Calculated properties

crystal; symmetry; system; method; remark; result
bare monoclinic ZrO2(-111); -; "C atom (bonded to 3 H and N; C-N 1.46 Å) of intact adsorbed Hf(NMe2)4, coverage 0.75 per nm²"; r²SCAN ΔSCF on r²SCAN+rVV10 geometries; not checked against measurements; "core-level C 1s binding-energy shift (relative to C bonded to 3 H and N in gaseous Hf(NMe2)4, a mean over 8 such atoms) -0.24 eV; initial-state part of the C 1s shift (relative to C bonded to 3 H and N in gaseous Hf(NMe2)4, a mean over 8 such atoms) 1.18 eV; final-state (screening) part of the C 1s shift (relative to C bonded to 3 H and N in gaseous Hf(NMe2)4, a mean over 8 such atoms) -1.42 eV"
titanium silicide TiSi2; Cmcm, no. 63; Be diffusion by exchange with a vacancy, on the Si site, paired with a V_Si, axes a < c < b; DFT-r2SCAN; -; "Bader charge of Be (at the transition state) 0.86 e; magnetic moment of Be (at the transition state) 0 μB; relaxation volume (at the transition state) -7.7 Å³; shortest Be-Ti distance (at the transition state) 2.49 Å; shortest Be-Si distance (at the transition state) 2.59 Å"
CCHCHCHCO* → CCHCHCHC* + O* on Rh(100); -; -; harmonic transition-state theory on RPBE//rev-vdW-DF2; -; "log10 of the forward rate constant in s⁻¹ (200 °C) 4.6; log10 of the forward rate constant in s⁻¹ (300 °C) 6.1; log10 of the forward rate constant in s⁻¹ (400 °C) 7.2; log10 of the backward rate constant in s⁻¹ (300 °C, per site at unit coverages) 5.0"
amorphous oxide of In and Zn in the atomic ratio 1:2; -; O atom (neighbours Zn at 1.90 Å (which has 4 O), Zn at 2.01 Å (5 O), In at 2.10 Å (5 O)), sample 1, generated by quenching, no defect introduced, smeared by 1 eV, energy axis anchored to the peak position measured for ZnO; r²SCAN with half a core hole; "such values missed their lab check; a learned potential made the glass"; "onset of the O K-edge absorption (where the cross-section reaches 0.25 Mb) 531.08 eV; centroid of the O K-edge absorption (over 528 to 548 eV) 538.85 eV; peak energy of the O K-edge absorption (1st of 4 peaks) 534.2 eV; peak energy of the O K-edge absorption (2nd of 4 peaks) 537.7 eV; peak energy of the O K-edge absorption (3rd of 4 peaks) 539.9 eV; peak energy of the O K-edge absorption (4th of 4 peaks) 544.7 eV"
reaction Ru(C6H6)(chd)* → Ru(chd)* + C6H6* on Al-terminated RuAl(100) precovered with 4.3 C2H5 per nm²; -; 1.61 nm² cell, chd: 1,3-cyclohexadiene; rev-vdW-DF2; "this method missed its lab check on clean surfaces' barriers; the barrier may be too high, as the path starts above the reactants' lowest state; the saddle has no imaginary mode on a rigid slab"; "activation barrier from the adsorbed reactant 1.90 eV; energy of the transition state relative to the gas-phase reactant 1.38 eV"
Ge; -; substitutional Ag (Ag(Ge)), lowest formation energy configuration for each q; DFT-r2SCAN; the spin is unsure; "relaxation volume (charge +1, Fermi level at the valence band top) 5.5 Å³; relaxation volume (charge +1, Fermi level at the conduction band bottom) 13.0 Å³; slope of the formation energy with tensile biaxial strain in the (001) plane (charge +1, Fermi level at the valence band top, minimum over orientations) -97 meV/%; slope of the formation energy with tensile biaxial strain in the (001) plane (charge +1, Fermi level at the valence band top, maximum over orientations) 97 meV/%; slope of the formation energy with tensile strain under uniaxial stress along [110] (charge +1, Fermi level at the valence band top, minimum over orientations) -47 meV/%; slope of the formation energy with tensile strain under uniaxial stress along [110] (charge +1, Fermi level at the valence band top, maximum over orientations) 47 meV/%"
Si(100)-(2×1), with one F on each dimer atom; -; "etch step (*Si)2CF2 → the surface without it + CF2(g) (CF2 leaving; once the site has reacted with 1 F2; C in place of the reacting Si atom), 1.18 nm² cell"; rev-vdW-DF2//r²SCAN+rVV10; "r2SCAN+rVV10 missed its lab check on barriers; no saddle was found"; activation barrier 3.24 eV
Ti-substituted Pca2₁ Hf0.25Zr0.75O2, 6.25% of cation sites; -; σ = 0, one Zr23Hf7Ti2O64 SQS supercell, coherent polarization reversal with polar/spacer layer exchange; r²SCAN+rVV10; -; "mean travel of the anions relative to the cations 0.561 Å; effective charge of an anion over its travel -1.97 e"
ordered Hf0.5Zr0.5O2; Pc, no. 7; C–Sr defect pair (C(O)–Sr(Hf)), polar orthorhombic phase, Hf and Zr in alternate (001) planes, charge 0, at a 3-fold site of O, C1 symmetry, local vibrational mode: the only one; HSE06 at r²SCAN's lattice; "its lab check passed, but had no case like this; the structure may be metastable in r2SCAN"; harmonic wavenumber 977 cm-1
wurtzite AlN; P63mc; S on N's site next to Sc on Al's site, charge 0, spin 1/2, about Cs symmetry, nucleus: N with 3 Al at 1.83 to 1.85 Å and 1 Sc at 2.14 Å, 2.14 Å from the atom with the most spin; r²SCAN on HSE06 geometries; in a test radical the isotropic part was over 25% off the all-electron value; "isotropic ¹⁴N hyperfine coupling a 0.54 MHz; axial ¹⁴N hyperfine coupling b (A∥ = a + 2b) 1.16 MHz"
amorphous In-Zn oxide (In:Zn = 1:3); -; O atom (neighbours Zn at 1.99 Å (which has 4 O), In at 2.11 Å (6 O), Zn at 2.16 Å (5 O), In at 2.20 Å (6 O)), defect-free, quenched sample 5, rearranged to a lower form, 1 eV broadening, energy scale calibrated to ZnO's measured peak; r²SCAN with half a core hole; "not checked against measurements; a learned potential made the glass"; "peak cross-section of the O K-edge absorption (1st of 2 peaks) 1.02 Mb; peak cross-section of the O K-edge absorption (2nd of 2 peaks) 1.18 Mb"
Ru; P63/mmc; adsorbed atomic P on the (0001) surface, unreconstructed, with the B step (close-packed, with a triangular microfacet), on the vicinal (01-19) surface with terraces 10.5 Å wide on average, between A and B steps in turn, one P per 8.1 Å of step, with P at the step, in an fcc hollow, bonded to 2 Ru of the step's edge and 1 Ru of the terrace; DFT-PBEsol; "not checked against measurements; on a coarse k-mesh; may be a saddle"; energy above its best site at the step 0.65 eV
amorphous oxide of In and Ga in the atomic ratio 1:5; -; "O atom (bonded to 3 Ga; to 1 In and 2 Ga without the defect; 3.96 Å from the defect) at an O vacancy (charge +2; the missing O was bonded to 3 Ga; nearest metals Ga at 2.1 Å, Ga at 2.4 Å, Ga at 3.0 Å, Ga at 3.1 Å and Ga at 3.6 Å)"; DFT-r2SCAN; "such values missed their lab check; a learned potential made the glass; includes a lasting rearrangement of the glass"; "quadrupole coupling C_Q of ¹⁷O 2.62 MHz; field-gradient asymmetry η 0.72"
hydroxylated wurtzite ZnO(0001) with a bridging OH density of 5.6 × 10¹⁴ cm⁻²; -; "F atom (bonded to Cl; accepting an H bond from O) of intact adsorbed ClF3, areal coverage of 0.92 per square nanometer"; r²SCAN ΔSCF on r²SCAN+rVV10 geometries; "not checked against measurements; the slab has an unscreened polarization field; partly dissociated, with a bond stretched by over 18%; at best metastable, as a reacted form is lower; a bond of the surface opens"; initial-state part of the F 1s shift (relative to F bonded to Cl in gaseous ClF3, 1.61 Å from its heavy neighbour) -5.91 eV
the transition state for diffusion of H into the W(100) surface; -; 1.2 H atoms/nm², between its most stable site on the surface and that up to 2.15 Å deep; rev-vdW-DF2; -; "largest displacement of a host atom 0.60 Å; strain energy of the host lattice 0.32 eV"
hydrogen interstitial (H_i) in low-density amorphous InGaZnO4, density 4.75 g/cc; -; 168-atom model no. 5; HSE06 + transition-state theory with r²SCAN prefactors; "a learned potential made the glass; the activation energy is too high, to judge by measurements"; "log10 of the defect's diffusivity in cm²/s (at 100 °C, Fermi level at the conduction band minimum, with trapping at charge -1) -20.7; log10 of the defect's diffusivity in cm²/s (at 200 °C, Fermi level at the conduction band minimum, with trapping at charge -1) -16.5; log10 of the defect's diffusivity in cm²/s (at 300 °C, Fermi level at the conduction band minimum, with trapping at charge -1) -13.9; log10 of the defect's diffusivity in cm²/s (at 400 °C, Fermi level at the conduction band minimum, with trapping at charge -1) -12.0"
gallium nitride GaN; -; Mg–vacancy defect pair (Mg(Ga)–V(Ga)), total magnetization (μB): 3 for q = -1, 2 for q = -2; DD-r²SCAN; "the spin is unsure; the pair isn't bound at some charges"; "mass-weighted displacement ΔQ between the charge states (-1/-2) 1.73 amu^½ Å; largest displacement of an atom between the charge states (-1/-2) 0.12 Å"
otherwise H-covered Ge(001)-2×1; -; "reaction GeCl4(g) → GeCl3* + Cl* (dissociative adsorption; GeCl3 goes to the Ge atom and Cl to the Sn atom) at the two atoms of one dimer (bare Ge and bare Sn), 2.56 nm² cell"; HSE06-D3(BJ)//r²SCAN+rVV10; "r2SCAN+rVV10 missed its lab check on barriers; the saddle covers only part of the step"; "activation barrier (from the adsorbed state) 0.59 eV; transition-state energy (relative to the separated reactants) -0.06 eV"
the reaction MoOCl4* → MoOCl3* + Cl* on Si-terminated Mo3Si(110) precovered with 14.8 H per nm²; -; 1.35 nm² cell; harmonic transition-state theory on rev-vdW-DF2; "this method missed its lab check on clean surfaces' barriers; the layer rearranges into a higher form than its reference, and a lower one may exist; it may split as it lands; the saddle has no imaginary mode on a rigid slab; may be too fast, as any rise to the separated fragments isn't counted"; "log10 of the forward rate constant in s⁻¹ (200 °C) 11.0; log10 of the forward rate constant in s⁻¹ (300 °C) 11.3; log10 of the forward rate constant in s⁻¹ (400 °C) 11.5"
non-crystalline In–Ga–Zn oxide with [In]:[Ga]:[Zn] = 3:1:2; -; "Ga atom (bonded to 4 O; 3.36 Å from the defect) at an O vacancy holding two H (charge +2; as one H on metal and a hydroxyl; the missing O was bonded to 4 In; nearest metals In at 2.1 Å, In at 2.3 Å, In at 2.3 Å, In at 2.6 Å and Ga at 3.5 Å)"; DFT-r2SCAN; "not checked against measurements; a learned potential made the glass; without the cell's charged background, about 0.2 eV higher per unit of positive charge; with the core hole its sign may differ"; "initial-state Ga 1s binding-energy shift (relative to its element's mean in the defect-free film) -0.16 eV; initial-state Ga 1s binding-energy shift (relative to the same atom without the defect) -0.17 eV"
α-cristobalite SiO2(101) with a single-silanol density of 4.9 nm⁻²; -; "reaction O-InMe2* + H → O-InMe* + CH4 (ligand's removal by a hydrogen atom; following O-H* + InMe3 → O-InMe2* + CH4; the grafted In is bonded to one O and one OH of the surface), calculated in a cell of 1.63 square nanometers"; RPBE//r²SCAN+rVV10; "not checked against measurements; an electron probably moves, or a bond changes, on adsorption; the surface has already gained unpaired spins"; adsorption energy before reaction (negative if bound) -0.39 eV
gas-phase proton-transfer reaction Ta(CH3O)5 + HCl → Ta(CH3O)4Cl + CH3OH; -; -; r²SCAN-D4//ωB97X-D3(BJ); "the same calculation in ωB97M-V missed its lab check on activation energies; the saddle lies below the separated products"; activation enthalpy at 298 K (from separated reactants, singlet path) -36.9 kJ/mol
reaction SiH3CH3* → CH3* + SiH3* on Si-terminated tetragonal MoSi2(112) precovered with 2.4 (CH3)3CN per nm²; -; 1.65 nm² of surface per periodic cell; rev-vdW-DF2; "this method missed its lab check on clean surfaces' barriers; a structure isn't fully relaxed; the barrier may be too low, as DFT didn't follow the whole path"; "activation barrier from the adsorbed reactant 1.86 eV; reverse activation barrier from the separately adsorbed products 2.29 eV; energy of the transition state relative to the gas-phase reactant 1.56 eV"
bare Ir(111); -; "N atom (in C4H12N2Si; bonded to 2 C and Si) of reacted SiH2(NMe2)2 (split into C4H12N2Si (on Ir) and 2 × H (on Ir)), coverage 0.98 per nm²"; RPBE ΔSCF on r²SCAN+rVV10 geometries; "its lab check passed, but had no case like this; other products may be lower"; core-level N 1s binding energy (from the Fermi level, calibrated to one measured line) 398.22 eV
gas-phase protolysis Hf(N(CH3)2)3Cp + CH3OH → Hf(N(CH3)2)2(CH3O)Cp + HN(CH3)2; -; -; transition-state theory with Eckart tunneling on r²SCAN-D4//ωB97X-D3(BJ); "the same calculation in ωB97M-V missed its lab check on rates; a lower saddle may exist; overstated, as the saddle lies below the reactants"; "log10 of the rate constant in cm³ molecule⁻¹ s⁻¹ (100 °C, high-pressure limit) -12.7; log10 of the rate constant in cm³ molecule⁻¹ s⁻¹ (200 °C, high-pressure limit) -13.3; log10 of the rate constant in cm³ molecule⁻¹ s⁻¹ (300 °C, high-pressure limit) -13.7; log10 of the rate constant in cm³ molecule⁻¹ s⁻¹ (400 °C, high-pressure limit) -13.9"
non-crystalline In–Ga–Zn oxide with [In]:[Ga]:[Zn] = 1:2:1; -; "O atom (bonded to 1 In, 1 Ga and 1 Zn; to 3 Ga without the defect; 2.73 Å from the defect) at interstitial H (charge -1; as H on metal; nearest metals Ga at 1.5 Å, Ga at 2.6 Å, Ga at 2.8 Å, Ga at 3.4 Å and Zn at 3.4 Å)"; DFT-r2SCAN; "such values missed their lab check; a learned potential made the glass; usually not the lowest form at this charge; includes a lasting rearrangement of the glass"; "quadrupole coupling C_Q of ¹⁷O -3.35 MHz; field-gradient asymmetry η 0.68"
solution-phase equilibrium NO3⁻ + [Bi(NO3)(H2O)7]²⁺ ⇌ [Bi(NO3)2(H2O)4]⁺ + 3 H2O (solvent: water); -; ligand, in any protonation state: nitrate; ωB97M-V/SMD//B3LYP-D4 with 12 explicit outer waters plus a DLPNO-CCSD(T) correction found without them; "the same calculation in ωB97M-V/SMD missed its lab check; the method's mean absolute error on like measurements is 2.3 log units; a species often fell apart among outer waters; a structure keeps a stray imaginary mode"; log10 of the binding constant at 25 °C 5.9
180° ferroelectric domain wall parallel to (010) in the polar orthorhombic (Pca2_1) phase of HfO2; -; locally Pbca domain wall (inverted tetragonal pattern, polar layers not shifted), a and b strained by 0% and +1.5%; HSE06 on r²SCAN+rVV10 geometries; not checked against measurements; wall energy -6.8 mJ/m²
second transition state in the aqueous cleavage of the Si-N bond of Si(NHSiH3)(NH2)2-NH2 (a cluster model of silicon nitride) by two HF; -; "3 further explicit waters, etchant at 1 mol/L, its parts already together, associative path; at this point: 2 H transfers"; B3LYP-D4/C-PCM; -; "Si-N distance (bond to the leaving group) 1.752 Å; magnitude of the imaginary frequency 610 cm-1"
SiH2I2 adsorbed on Si-terminated PtSi(011) (axes b < a < c) precovered with 4.4 PF3 per nm²; -; 1.58 nm² cell; r²SCAN+rVV10//rev-vdW-DF2; "the same calculation in rev-vdW-DF2 missed its lab check on clean surfaces; the layer has a lower arrangement that the search missed; the search may have missed a lower arrangement of the layer; it binds differently on the clean surface"; change in adsorption energy from the clean surface (positive if weaker) 0.15 eV
Pb on Ga's site in free-standing monolayer GaSe; -; -; DFT-HSE06; such sites, shapes and spins missed their lab check; "net spin moment (charge +1) 0.0 μB; distance from the Pb atom to its nearest neighbour, Se (charge +1) 2.70 Å; Bader charge of the Pb atom (charge +1) 0.69 e; net spin moment (charge 0) 1 μB; distance from the Pb atom to its nearest neighbour, Se (charge 0) 2.77 Å; Bader charge of the Pb atom (charge 0) 0.69 e"
(111) face of bare aluminum; -; ordered monolayer of the carboxylic acid C7HF5O2 (R-COOH → RCOO* + ½ H2, R = pentafluorophenyl), molecular coverage 3.63 nm⁻², 2 per periodic cell; rev-vdW-DF2; "not checked against measurements; a thicker slab binds a little more weakly"; "reaction energy per molecule (from the uncoated surface and the gas, negative if favourable) -2.28 eV; reaction energy per area (from the uncoated surface and the gas, negative if favourable) -8.3 eV/nm²"